Computed values

DFT (PBEsol) gives tetragonal Ir5Co4 in I4/mmm (remark: not the ground state) a volume per atom of 12.6 Å³ per atom.
DFT (r2SCAN) predicts that Se(P) (site 3 of 7) in rhombohedral Ga6Al2NP7 in R3m (1 in 21) has an energy of substitution of 0.46 eV.
r2SCAN+rVV10 gives trigonal SrRuTeO6 in P312 a largest atomic spin magnetic moment of 1.296 μ_B.
HISS gives the trigonal Cd3STe2 (11-20) surface in P3m1 (4.4 Å film) an E_vac − E_VBM of 6.35 eV.
WC predicts that the (101) surface of Ga2Sn2Bi in I4/mmm (3.8 Å film) has a surface energy per unit area of 0.64 J/m^2.
hybrid DFT (HSE06) predicts that trigonal Sc9Bi3CN2 in P-3m1 has an electronic density of states near the Fermi level (within about 0.4 eV) of 0.627 states/eV per atom and an enthalpy of mixing ΔH_mix from the Pm-3m end members Sc3BiN and Sc3BiC of -3.118 meV atom⁻¹.
SevenNet-0 (machine-learned potential) predicts that orthorhombic Cs2Rb2TeSe in Imma has an enthalpy of formation of -1.06 eV per atom.
DFT (PBEsol) gives Si(As) (next to 3 Hf and 3 Mn) in trigonal MnHfAs2 in P-3m1 (1 in 16) an energy of substitution of 0.71 eV.
DFT (LDA) predicts that the tetragonal IrNi4 (110) surface in I4/m (11.9 Å film) (remark: doubtful: the smearing may have much effect on the result) has a spin polarization P close to the Fermi level of -1.33 % and a largest atomic spin magnetic moment of 0.058 μ_B.
DFT (PBEsol) predicts that H(i)^{0} in rhombohedral La6RuPt2Pd in R3 (30-atom cell) has an electronic density of states near the Fermi level (within about 0.4 eV) of 0.802 states/eV per atom.
hybrid DFT (HSE06) predicts that a film, in (11-20) orientation, of LaFe2Si (about 8 Å thick (on the ordered crystal's own axes), with Os for the outermost Fe) (remark: doubtful) has a WF of 3.51 eV.
SevenNet-l3i5 (machine-learned potential) predicts that the orthorhombic iron(II) sulphate (100) surface in Pmn2_1 (11.9 Å film) (remark: not the ground state) has a surface energy per unit area of 0.30 J/m^2.